First-principles data

r2SCAN on HSE06 geometries predicts that a N–Cl defect pair (NO–ClO) in beta-Ga$_2$O$_3$ (charge +1, spin 1/2, on the O site with 3 Ga at a mean 1.91 Å and the O site with 3 Ga at a mean 1.87 Å, about C1 symmetry, nucleus: Ga with 4 O at 1.82 to 1.88 Å, 3.4 Å from the atom with the most spin) (remark: the isotropic part lacks core polarization; in a test radical the isotropic part was over 25% off the all-electron value) has an isotropic hyperfine parameter a(⁶⁹Ga) of -8.83 MHz and a b(⁶⁹Ga) (axial hf term, A∥ = a + 2b) of 0.42 MHz.
r2SCAN on HSE06 geometries gives a Cd-for-Ga substitution (CdGa) in hexagonal GaN (charge 0, spin 1/2, about Cs symmetry, nucleus: Ga with 4 N at 1.94 to 1.95 Å, 3.52 Å from the atom with the most spin) (remark: the isotropic part lacks core polarization; in a test radical the isotropic part was over 25% off the all-electron value) an isotropic hyperfine parameter a(⁶⁹Ga) of -18.9 MHz and a b(⁶⁹Ga) (axial hf term, A∥ = a + 2b) of 0.51 MHz.
DD-PBE0 on HSE06 geometries predicts that a H–Ga defect pair ($\mathrm{H_{i}}$–$\mathrm{Ga_{As}}$) in zinc-blende GaAs (charge 0, spin 1/2, about Cs symmetry, nucleus: Ga with 3 As at 2.43 to 2.45 Å, 1 Ga at 2.57 Å and 1 H at 2.74 Å, 2.57 Å from the atom with the most spin) (remark: the isotropic part lacks core polarization) has an isotropic hyperfine parameter a(⁶⁹Ga) of 278 MHz and a b(⁶⁹Ga) (axial hf term, A∥ = a + 2b) of 58.9 MHz.
r2SCAN on HSE06 geometries predicts that Cd on Ga's site next to Cd on Ga's site in zinc-blende GaP in F-43m (charge -1, spin 1/2, about C2v symmetry, nucleus: Ga with 4 P at 2.33 to 2.37 Å, 4.48 Å from the atom with the most spin, mean of 4 alike) (remark: the isotropic part lacks core polarization; in a test radical the isotropic part was over 25% off the all-electron value) has an isotropic hyperfine parameter a(⁶⁹Ga) of -19.1 MHz and a b(⁶⁹Ga) (axial hf term, A∥ = a + 2b) of -0.70 MHz.
HSE06 hybrid DFT gives a vacancy–Ga defect pair (VN–GaAl) in wurtzite AlN (charge +2, spin 1/2, about Cs symmetry, nucleus: Ga with 3 N at 1.89 to 1.90 Å, part of the defect and with the most spin) (remark: the isotropic part lacks core polarization) an isotropic hyperfine parameter a(⁶⁹Ga) of 156 MHz and a b(⁶⁹Ga) (axial hf term, A∥ = a + 2b) of 40.1 MHz.